DFT results

When a substitutional Al impurity at the Hf site in beta-hafnium molybdate [#15] is calculated with DFT-HSE06, the trap level E$_t$ − E$_v$ (3+/2+) is 0.43 eV, the trap depth E$_c$ − E$_t$ (3+/2+) is 3.95 eV, the trap level E$_t$ − E$_v$ (2+/1+) is 1.06 eV, the trap depth E$_c$ − E$_t$ (2+/1+) is 3.32 eV, the trap level E$_t$ − E$_v$ (1+/1−) is 1.54 eV and the trap depth E$_c$ − E$_t$ (1+/1−) is 2.84 eV.

When TaBSe [#166] is calculated with r2SCAN+rVV10, the formation energy per atom is -0.9 eV/atom.